{"compound": "one adsorbed Au atom on the bare (110) surface of NiAl", "method": "r²SCAN+rVV10", "remark": "this method missed its lab check on barriers", "activation energy for adatom hopping along the easiest direction [eV]": 0.343}